According to r2SCAN+U, BiCoRuO6 [P312] has a magnetization M of 0.23 μ_B/atom.
At the r2SCAN + SOC level, electrons in Sr4Ti5Si4O22 [C2/m] shows a S at carrier concentration 1e+18 cm⁻³ and T = 600 K of -586 uV/K, a S at carrier concentration 1e+19 cm⁻³ and T = 600 K of -387 uV/K, a S at carrier concentration 1e+20 cm⁻³ and T = 600 K of -190 uV/K and a S at carrier concentration 1e+21 cm⁻³ and T = 600 K of -36 uV/K.
At the r2SCAN+rVV10 and r2SCAN level, ordered Mg₀.₂Cd₀.₈S [I4̄, tetragonal] shows an average ħω_LO of 38 meV.
At the r2SCAN level, AgF3 [Pnma] (remark: without LO-TO splitting) shows a highest phonon wavenumber at q = 0 (without LO–TO splitting) of 522 cm⁻¹.
According to r2SCAN+rVV10, ordered Hg₀.₂Cd₀.₈S [R3m, rhombohedral] has a vib. free energy (50 K) of 30 meV/atom, a vib. free energy (100 K) of 23 meV/atom, a vib. free energy (200 K) of -1 meV/atom, a vib. free energy (298 K) of -36 meV/atom, a vib. free energy (600 K) of -186 meV/atom and a vib. free energy (1000 K) of -444 meV/atom.
At the r2SCAN level, BaPtO3 [P63mc] (remark: signs depend on the cell's orientation) shows a piezoelectric stress coefficient e15 of 0.33 C/m², a piezoelectric stress coefficient e31 of 0.98 C/m² and a piezoelectric stress coefficient e33 of 1.36 C/m².
According to r2SCAN, Ga3O3(AsO4) [R3m] has a powder d_eff of 0.43 pm/V, a largest second-harmonic generation d coefficient for all-parallel polarisations of 0.68 pm/V and a Miller's ratio of 0.029 pm/V.
According to r2SCAN, magnesium metaborate [C2/c, monoclinic] has a convex hull distance ΔE_hull of 34 meV/atom, an atomization energy per atom of 6.36 eV per atom and a density ρ of 3.33 g/cm³.
At the r2SCAN+rVV10 level, As₂Te₃O₁₁ [P1̄, triclinic] shows a calculated direct band gap with SOC of 3.76 eV.
According to r2SCAN, Zn₃ScAlO₆ [R3m, rhombohedral] has a k²_max (thickness-shear mode) of 0.7 %, a maximum e31,f of a clamped film of 0.28 C/m² and a (e31,f²/ε)_max of 0.77 GPa.
At the r2SCAN + SOC level, electrons in half-Heusler LuNiBi [F-43m] (remark: The undoped crystal's own electrons and holes change the coefficient by 10 μV/K or more up to 10¹⁹ per cm³ at 300 K, up to 10²⁰ at 600 K and up to 10²⁰ at 900 K, and the second set's often at heavier doping and lower temperature too. Those values hang on the gap, and on giving electrons and holes the same relaxation time. HSE06 gives these bands a gap of 0.09 eV) shows a maximum power factor per unit relaxation time (PF/τ) at room temperature of 23 ×10¹⁰ W/(m K² s), a maximum power factor per unit relaxation time (PF/τ) at 600 K of 56 ×10¹⁰ W/(m K² s) and a maximum power factor per unit relaxation time (PF/τ) at 900 K of 94 ×10¹⁰ W/(m K² s).
At the r2SCAN and r2SCAN+rVV10 level, Cd₂ZnSe₃ [Imm2, orthorhombic] shows a largest component of the Pockels tensor of 4.01 pm/V, a largest EO figure of merit n³r of 67.0 pm/V and a maximum electro-optic figure of merit n³r/ε (ε along the field) of 6.85 pm/V.
At the r2SCAN level, dolomite-type SrSn(BO₃)₂ [R3̄, rhombohedral] (remark: without LO-TO splitting) shows a highest phonon wavenumber at q = 0 (without LO–TO splitting) of 1241 cm⁻¹.
According to r2SCAN, NaNbS₂ [P6₃/mmc, hexagonal] (at 600 K) has a median heat-carrier speed in the least thermally conductive direction of 1.7 km/s and a κ-weighted median phonon lifetime for transport along the least conductive direction of 6.2 ps.
At the r2SCAN + SOC level, InSb₂Se [C2/m, monoclinic] (remark: The undoped crystal's own electrons and holes change the coefficient by 10 μV/K or more up to 10¹⁹ per cm³ at 300 K, up to 10²⁰ at 600 K and up to 10²⁰ at 900 K, and the second set's often at heavier doping and lower temperature too. Those values hang on the overlap, and on giving electrons and holes the same relaxation time. r2SCAN can close a real gap. HSE06 gives these bands a gap of 0.17 eV) shows an electrical conductivity divided by relaxation time (undoped, third-best conducting axis, 300 K) of 0.61 ×10¹⁸ per Ω m s, an electrical conductivity divided by relaxation time (undoped, third-best conducting axis, 600 K) of 1.5 ×10¹⁸ per Ω m s and an electrical conductivity divided by relaxation time (undoped, third-best conducting axis, 900 K) of 2.6 ×10¹⁸ per Ω m s.
At the r2SCAN + SOC level, Ba₂Cu₂HfSe₅ [C2/m, monoclinic] (remark: The undoped crystal's own electrons and holes change the coefficient by 10 μV/K or more up to 10¹⁸ per cm³ at 300 K, up to 10¹⁹ at 600 K and up to 10²⁰ at 900 K, and the second set's often at heavier doping and lower temperature too. Those values, of which some even have their sign reversed, hang on the gap, and on giving electrons and holes the same relaxation time. r2SCAN usually makes a gap too narrow. HSE06 gives these bands a gap of 0.67 eV) shows an intrinsic S at room temperature along the principal axis with the smallest σ of 246 uV/K, an intrinsic S at T = 600 K along the principal axis with the smallest σ of 188 uV/K and an intrinsic S at T = 900 K along the principal axis with the smallest σ of 163 uV/K.